First-principles data

vdW-DF-cx gives columbite O2Ti (-1.5% biaxial strain parallel to (010)) an electron effective mass m* of 2.09 m_0. As measured, unstrained O2Ti (anatase, I41/amd) has an electron mass of 1 m_e (smallest effective mass, slightly oxygen-deficient).

DFT-PBEsol predicts that β-Mg3As2 (P-3m1) (remark: doubtful) has an electron effective mass m* of 0.32 m_0.

DFT (r2SCAN) gives AlGa3Sb4 (P3m1, #156) an electron effective mass m* of 0.05 m_0.

DFT-PBEsol gives Al4S2SeTe (Pm, #6) (remark: doubtful) an electron effective mass m* of 0.49 m_0.

revPBE+D3(BJ) predicts that O2PbSr (Pma2, #28) has an electron effective mass m* of 0.22 m_0.

LDA (VWN) gives AlBN2 (P-4m2, #115) an electron effective mass m* of 0.43 m_0.

PBE+D3(BJ) predicts that Cd2Cl6Zn (P-3m1, #164) (ε_[11-20] = +4.5%, uniaxial) has an electron effective mass m* of 0.38 m_0.

SCAN predicts that BaHfO6SrZr (P2/m, #10) (under an applied pressure of 4 GPa) has an electron effective mass m* of 0.52 m_0.

PBE+D3(BJ) predicts that AlB2GaN4 (Pmm2, #25) has an electron effective mass m* of 0.46 m_0.

DFT-PBEsol predicts that HfO10Zr4 (I4/m, #87) (-0.75% biaxial strain parallel to (001)) has an electron effective mass m* of 0.76 m_0.

DFT-PBEsol predicts that La5O9Y (R3, #146) (+1.2% biaxial strain parallel to (0001)) has an electron effective mass m* of 1.20 m_0.

SCAN gives Na4Br3Cl (Pm-3m) (+1% biaxial strain in the (001) plane) an electron effective mass m* of 0.35 m_0.

rVV10 predicts that MgGe2SiO5 (P3m1) (remark: doubtful: the gap is so narrow that the bands may be inverted) has an electron effective mass m* of 0.72 m_0.

DFT-PBE gives GeO6Si2 (C2, #5) (+2% biaxial strain parallel to (001)) an electron effective mass m* of 0.55 m_0.

DFT-PBE predicts that AlB6Sb7 (R3, #146) has an electron effective mass m* of 0.35 m_0.

DFT (LDA) gives Mg2SiO4 (P-3m1) (+1% uniaxial strain along [0001]) an electron effective mass m* of 0.42 m_0.

AM05 gives GaO4ScZn (R3m, #160) an electron effective mass m* of 0.26 m_0.

DFT-PBEsol predicts that LiBaGaP2 (I-4m2) (+2% uniaxial strain along [001]) has an electron effective mass m* of 0.30 m_0.

DFT (r2SCAN) gives a 2D sheet of PtS4Sn an electron effective mass m* of 0.50 m_0.

PBEsol+U predicts that Li6CoO4 (P42/nmc) has an electron effective mass m* of 1.52 m_0.

PBE+D3 gives antifluorite Li2Te (Fm-3m) an electron effective mass m* of 0.35 m_0.

DFT-PBEsol gives AlBa2O6Ta (Fm-3m, #225) an electron effective mass m* of 0.84 m_0.

DFT-PBE gives SrMgF4 (Cmc21) (+1% biaxial strain in the (001) plane) an electron effective mass m* of 0.54 m_0.

DFT (LDA) predicts that GeO4Zr (Cmmm, #65) has an electron effective mass m* of 0.38 m_0.